DFT results

crystal, case, theory, remark, (+6/+5) charge transition level above the a-InGa3Zn2O8 VBM [eV]
O vacancy with added S near the amorphous HfO2/amorphous InGa3Zn2O8 interface, 0.7 Å into the amorphous InGa3Zn2O8 from interface 1, r²SCAN, one site in one model; one charge is only metastable; the glass itself may hold the carrier; includes a wider rearrangement of the stack; an unsure charge correction; the same calculation in HSE06 missed its lab check, 2.43